At the r2SCAN level, ThCuLaBaS5 (space group Fmmm) shows an elastic shear modulus of 35 GPa and a Young's modulus of 90 GPa.
At the r2SCAN level, Ga3SiCN3 (space group Pm) shows an elastic shear modulus of 133 GPa and a Young's modulus of 328 GPa.
According to r2SCAN, Zr24Na11N36 (space group P-31m) has an elastic shear modulus of 81 GPa and a Young's modulus of 203 GPa.
According to r2SCAN, Zn24Be3S26 (space group Cm) has an elastic shear modulus of 34 GPa and a Young's modulus of 88 GPa.
According to r2SCAN+rVV10, CsAu3Ga4 (space group P4/mmm) has an elastic shear modulus of 13 GPa and a Young's modulus of 34 GPa.
At the r2SCAN level, rhombohedral Fe2S3O12 shows an elastic shear modulus of 35 GPa and a Young's modulus of 85 GPa.
At the r2SCAN level, Al4Ni5Mn7 (space group P-43m) shows an elastic shear modulus of 43 GPa and a Young's modulus of 117 GPa.
According to r2SCAN, HfTi2Al2N2 (space group P-3m1) has an elastic shear modulus of 70 GPa and a Young's modulus of 183 GPa.
According to r2SCAN, Co32Si15B (space group Cm) has an elastic shear modulus of 113 GPa and a Young's modulus of 290 GPa.
According to r2SCAN+rVV10, AgKTeS3 (space group P2_1/c) has an elastic shear modulus of 11 GPa and a Young's modulus of 29 GPa.
At the r2SCAN+U level, V4CrFe3O16 (space group C2) shows an elastic shear modulus of 56 GPa and a Young's modulus of 149 GPa.
According to r2SCAN, MoIrB (space group P63mc) has an elastic shear modulus of 144 GPa and a Young's modulus of 374 GPa.
According to r2SCAN+rVV10, AuPt2Bi2Te4 (space group P-3m1) has an elastic shear modulus of 21 GPa and a Young's modulus of 57 GPa.
According to r2SCAN, Fe7N2 (space group C2221) has an elastic shear modulus of 63 GPa and a Young's modulus of 167 GPa.
According to r2SCAN+rVV10, BaTeSe (space group Cc) has an elastic shear modulus of 10 GPa and a Young's modulus of 28 GPa.
According to r2SCAN, Ti29O14N21 (space group R-3) has an elastic shear modulus of 119 GPa and a Young's modulus of 290 GPa.
According to r2SCAN, ScZr3C3Cl2 (space group P3m1) has an elastic shear modulus of 39 GPa and a Young's modulus of 97 GPa.
At the r2SCAN level, LaTaNi2Si2 (space group P63/mmc) shows an elastic shear modulus of 74 GPa and a Young's modulus of 188 GPa.
According to r2SCAN, Hf6Ni7Ga16 (space group Fm-3m) has an elastic shear modulus of 73 GPa and a Young's modulus of 188 GPa.
At the r2SCAN+D4 level, TaSc2S6 (space group C2/m) shows an elastic shear modulus of 35 GPa and a Young's modulus of 88 GPa.
At the r2SCAN level, MgNi2 (space group Fd-3m) shows an elastic shear modulus of 72 GPa and a Young's modulus of 183 GPa.
According to r2SCAN, Hf3ScC4 (space group Pm-3m) has an elastic shear modulus of 161 GPa and a Young's modulus of 390 GPa.
At the r2SCAN level, TbMnSi (space group P4/nmm) shows an elastic shear modulus of 64 GPa and a Young's modulus of 153 GPa.
At the r2SCAN level, Na7EuGa6AlGe5O24(BH4)2 (space group P1) shows an elastic shear modulus of 21 GPa and a Young's modulus of 54 GPa.
At the r2SCAN level, RhTi4Se8 (space group P-3m1) shows an elastic shear modulus of 43 GPa and a Young's modulus of 106 GPa.
According to r2SCAN+rVV10, As4S29 (space group P1) has an elastic shear modulus of 2 GPa and a Young's modulus of 7 GPa.
At the r2SCAN level, Sc2BaTe4 (space group Cmcm) shows an elastic shear modulus of 23 GPa and a Young's modulus of 59 GPa.
At the r2SCAN level, ZnLi2GeO4 (space group Pc) shows an elastic shear modulus of 45 GPa and a Young's modulus of 116 GPa.
According to r2SCAN, AlGaPt (space group F-43m) has an elastic shear modulus of 32 GPa and a Young's modulus of 90 GPa.
According to r2SCAN+rVV10, AlSb3 (space group P6_3mc) has an elastic shear modulus of 13 GPa and a Young's modulus of 30 GPa.
At the r2SCAN+rVV10 level, ordered AlSb0.75As0.25 (space group P6_3mc) shows an elastic shear modulus of 34 GPa and a Young's modulus of 86 GPa.
At the r2SCAN+rVV10 level, Ru3BiSb5 (space group Pmn21) shows an elastic shear modulus of 86 GPa and a Young's modulus of 210 GPa.